Simulation summary

* Si dangling bond backed by three O close to the nitrided-SiO₂/Si₀.₇₅Ge₀.₂₅(110) interface, with Si₀.₇₅Ge₀.₂₅(110) strained to match Si, 6.1 Å into the amorphous SiO2 from interface 1, total charge 0, reaction: Si• + HF → Si-F + H: LC-ωPBE (remark: one path at one site in one model; the released atom ends up bonded, not free; the reactants have a lower arrangement; not checked against measurements) initial-state energy on the reaction path, measured from the bare neutral dangling bond and isolated HF -0.13 eV